Calculated properties

r2SCAN meta-GGA run on Sr2Pd3O8 (space group R-3m), temperature: 600 K finished: frequency at 50% cumulative lattice thermal conductivity = 73 cm-1, frequency at 90% cumulative lattice thermal conductivity = 251 cm-1
r2SCAN meta-GGA run on Zn2AlCr3Se8 (space group R-3m), temperature: 300 K finished: frequency at 50% cumulative lattice thermal conductivity = 50 cm-1, frequency at 90% cumulative lattice thermal conductivity = 117 cm-1
r2SCAN+U run on InCrF6 (space group R-3), at 300 K finished: frequency at 50% cumulative lattice thermal conductivity = 55 cm-1, frequency at 90% cumulative lattice thermal conductivity = 150 cm-1
r2SCAN+rVV10 run on WMoTe2S2 (space group P-6m2), temperature: 600 K finished: frequency at 50% cumulative lattice thermal conductivity = 83 cm-1, frequency at 90% cumulative lattice thermal conductivity = 127 cm-1
r2SCAN meta-GGA run on Y2GeO5 (space group Pnma), temperature: 300 K finished: frequency at 50% cumulative lattice thermal conductivity = 58 cm-1, frequency at 90% cumulative lattice thermal conductivity = 162 cm-1
r2SCAN meta-GGA run on CuAl3P2Se2 (space group P-4m2), temperature: 600 K finished: frequency at 50% cumulative lattice thermal conductivity = 56 cm-1, frequency at 90% cumulative lattice thermal conductivity = 230 cm-1
r2SCAN+rVV10 run on Sr2SiTe2S2 (space group P21/m), temperature: 300 K finished: frequency at 50% cumulative lattice thermal conductivity = 32 cm-1, frequency at 90% cumulative lattice thermal conductivity = 123 cm-1
r2SCAN meta-GGA run on monoclinic KHoW2O8, temperature: 600 K finished: frequency at 50% cumulative lattice thermal conductivity = 58 cm-1, frequency at 90% cumulative lattice thermal conductivity = 450 cm-1